DFT results

## Ruddlesden–Popper Sr3Ti2O7 in I4/mmm, -0.8% biaxial strain in the (001) plane
revM06 results
calculated lowest direct bandgap: 5.769 eV

## Ac1 K1 Se1 Te1 in R3m
PET-OMat-S (machine-learned potential) results
Voigt–Reuss–Hill shear modulus: 15.17 GPa
Young's modulus (Voigt–Reuss–Hill average): 37.93 GPa
elastic stiffness c11: 53.54 GPa
elastic stiffness c12: 16.43 GPa
elastic stiffness c13: 14.80 GPa
elastic stiffness c33: 34.31 GPa